DFT results

Task: estimate the r2SCAN result for Mg2 O3 Zn1 in Immm, No. 71.
Answer: compression modulus 175 GPa

Q: What does r2SCAN+rVV10 give for Br1 Sb2 Te1 in R-3m, No. 166?
A: The compression modulus is 23 GPa.

Task: estimate the r2SCAN+rVV10 result for Ga1 In2 in I4/mcm, No. 140.
Answer: compression modulus 49 GPa

Task: estimate the r2SCAN result for Fe2 Ni9 Sb1 in P-3m1, No. 164.
Answer: compression modulus 197 GPa